Calculated properties

(110)-oriented Ir3Ba2O8 surface [No. 12], 11.1 Å thick film
functional: SG4
average DOS within approximately ±0.2 eV of the Fermi level: 0.524 states/eV per atom